Simulation summary

Formula  Symmetry  System  Functional  Result
Cs3Ge2Br7  I4/mmm  -  r2SCAN+rVV10 shifted to the HSE06 gap  calculated onset above band gap 0.00 eV; onset of direct absorption at 10 per μm 2.14 eV; direct absorption at 589 nm 7.1 per μm; efficiency of an ideal solar cell 0.5 μm thick by direct absorption 32.7 %
SrHfGe2O7  C2  -  DFT (r2SCAN)  distance to the next valence band 0.17 eV
KCa2BiCl8  P2/m  -  r2SCAN+rVV10  distance to the next valence band 0.10 eV
TaMoIr2  P4/mmm  -  DFT (r2SCAN)  states at the Fermi level per eV per atom of its element (Ta 5d) 0.54; states at the Fermi level per eV per atom of its element (Mo 4d) 1.10; states at the Fermi level per eV per atom of its element (Ir 5d) 0.44
Rb3ReH8  I-42m  -  DFT (r2SCAN)  mean Bader charge (Rb) 0.81 e; mean Bader charge (Re) 1.01 e; mean Bader charge (H) -0.43 e
Ag2MgSnS4  I-4  -  DFT (r2SCAN)  mean electron effective mass 0.22 electron masses
Pt8Zn2Ge  C2/m  -  DFT (r2SCAN)  formation energy -0.29 eV per atom
Ra2PtPuO6  Fm-3m  -  r2SCAN+U  formation energy -2.56 eV per atom
Ba3Ru2O7  I4/mmm  -  DFT (r2SCAN)  mean Bader basin volume (Ba) 22.0 Å³; mean Bader basin volume (Ru) 10.5 Å³; mean Bader basin volume (O) 12.2 Å³
Ba11Sb10  Immm  -  r2SCAN+rVV10  calculated band gap with spin-orbit coupling 0.00 eV
Ca2Ru2SnSi  P4mm  -  DFT (r2SCAN)  nearest neighbours (Ru–Si) 2.40 Å; nearest neighbours (Ru–Sn) 2.66 Å; nearest neighbours (Ca–Ru) 2.97 Å
Ti6RhIr  Cmmm  -  DFT (r2SCAN)  log moment slope with log volume 1.61; hydrostatic bulk modulus 158 GPa
Sb2O3(TeO3)2  P21/c  -  DFT (r2SCAN)  energy above hull 27 meV/atom; cohesive energy 3.98 eV/atom; density 5.86 g/cm³; formation energy with spin-orbit coupling -1.254 eV/atom
K6SrCl8  Fm-3m  -  r2SCAN+rVV10  calculated least direct gap 5.93 eV
Bi2ZnF8  C2/m  -  DFT (r2SCAN)  gap slope with pressure -40.5 meV/GPa; calculated gap slope with log volume 2.56 eV; calculated least direct gap slope with log volume -1.52 eV; hydrostatic bulk modulus 63.2 GPa
Ca2LaRh2  Immm  -  DFT (r2SCAN)  shear modulus 19.6 GPa; Young's modulus 52.3 GPa; Poisson ratio 0.33; density 5.69 g/cm³; hydrostatic bulk modulus 44.0 GPa; universal anisotropy index 1.5
WIr3Ga2  P4/mmm  -  DFT (r2SCAN)  mean interband ε2 from 800 to 2500 nm 32
Pd2Ag5Al  Pbam  -  DFT (r2SCAN)  states at the Fermi level per eV per atom of its element (Pd 4d) 0.23; states at the Fermi level per eV per atom of its element (Ag 4d) 0.044; states at the Fermi level per eV per atom of its element (Al 3p) 0.52
BiIrS2  R-3m  -  DFT (r2SCAN)  colour CIELAB (L*) 71; colour CIELAB (a*) -3; colour CIELAB (b*) 1; colour CIELAB (C*) 3
Mg2PdAgAu4  P4/mmm  -  DFT (r2SCAN)  states at the Fermi level per eV per atom of its element (Pd 4d) 0.23; states at the Fermi level per eV per atom of its element (Ag 4d) 0.030; states at the Fermi level per eV per atom of its element (Au 5d) 0.083
Y4Mg  R-3m  -  DFT (r2SCAN)  permittivity at 633 nm (ε1) -4.7; permittivity at 633 nm (ε2) 19
RhCu5Au4  P4/mmm  -  DFT (r2SCAN)  shear modulus 38.2 GPa; Young's modulus 106 GPa; Poisson ratio 0.39; density 14.2 g/cm³; hydrostatic bulk modulus 166 GPa; universal anisotropy index 3.3
Mg3WN4  Pmn21  -  DFT (r2SCAN)  elastic constant (C44) 68.7 GPa; elastic constant (C55) 73.5 GPa; elastic constant (C66) 60.7 GPa
CaRhIrAs2  I-4m2  193Ir Mössbauer spectrum  DFT (r2SCAN)  isomer shift against Ir metal (Ir) -0.66 mm/s